Simulation summary

| Compound | Space group | System | experiment | Functional | Remark | Result |
|---|---|---|---|---|---|---|
| Au2PdSn | I-4m2, no. 119 | point defect Ag_{Pd}, 1-in-8 replacement | - | HSE06 | doubtful | density of states within about 0.4 eV of the Fermi level 0.355 states/eV per atom |
| UCu2Ge2 | I4/mmm, no. 139 | - | ordered moment = 1.6 μB (ThCr2Si2 type, for U) | r2SCAN | - | density of states within about 0.4 eV of the Fermi level 0.539 states/eV per atom; spin polarisation near the Fermi level 60.16 %; largest spin moment on one atom 2.506 μB |
| TiTaNb2Co8 | P-4m2 | neutral Nb vacancy, 24-atom cell | - | BEEF-vdW | - | density of states within about 0.4 eV of the Fermi level 1.527 states/eV per atom; spin polarisation near the Fermi level -23.87 %; net spin moment of the cell 10.49 μB; largest spin moment on one atom 0.858 μB |
| PtNi5Al6 | Cmmm, no. 65 | point defect C_{i} (q = 0), 36-atom supercell | - | r2SCAN | - | density of states within about 0.4 eV of the Fermi level 0.355 states/eV per atom |